TASK on r²SCAN geometries run on bismuth-doped 4H-SiC (P6_3mc) containing 3.0×10²¹ cm⁻³ of substitutional Bi_C (6.25% of that sublattice), dopants: neutral and periodic, site: hexagonal, neighbors: 4 Si, lattice: undoped r2SCAN, site symmetry: 3m, SOC: off (remark: not checked against measurements; another form is close in energy, and other methods may prefer it; one dopant per cell can't show mixed charge states) finished: ratio of free-carrier concentration in the host bands to dopant concentration = 0.00
r2SCAN run on substitutional potassium on an tantalum site in a-TaN, avg. over sites (remark: not checked against measurements; a learned potential made the glass; other atoms move most in some hops; some hops don't start from their lowest state; some hops differ from the host atom's; only 1 site gave a value; sites were chosen for an easy hop of the host's atom) finished: vacancy-mechanism activation energy referenced to Ta self-diffusion, ΔEm − Eb with Eb positive for attraction = -2.00 eV